{"compound": "Zr4AuC2As", "space_group": "P-6m2", "system": "Hf dopant on a Zr site (site 2 of 2), 1 in 16", "method": "HSE", "density of states N(E) averaged over approximately EF ± 0.4 eV [states/eV per atom]": 0.404}
{"compound": "CaPd2Au10", "space_group": "P-1", "system": "neutral interstitial Pd, 26-atom cell", "method": "r²SCAN", "density of states N(E) averaged over approximately EF ± 0.4 eV [states/eV per atom]": 0.323}
{"compound": "AgAl5", "space_group": "P-3m1", "system": "Pb dopant on an Al site (site 1 of 3), 1 in 20", "method": "HSE", "density of states N(E) averaged over approximately EF ± 0.4 eV [states/eV per atom]": 0.336}
{"compound": "Zr2Fe2In", "space_group": "P4/mbm", "system": "W dopant on a Zr site, 1 in 12", "method": "HISS", "remark": "doubtful: the cells may be in different spin or electronic states, so their differences needn't come from the stated change", "density of states N(E) averaged over approximately EF ± 0.4 eV [states/eV per atom]": 0.405, "spin polarization P close to the Fermi level [%]": 2.83, "cell spin magnetic moment [μ_B]": 25.34, "largest local magnetic moment (spin contribution) [μ_B]": 3.155}